DFT results

We ran HSE06 + spin-orbit coupling on monoclinic InSbSe (Pm, No. 6) and found that its undoped Seebeck coefficient with scattering by density of states (900 K) is -552 μV/K.
We ran r²SCAN + spin-orbit coupling on monoclinic K<sub>2</sub>Cu<sub>2</sub>GeS<sub>4</sub> (P2/c, No. 13) and found that its undoped Seebeck coefficient with scattering by density of states (900 K) is -902 μV/K.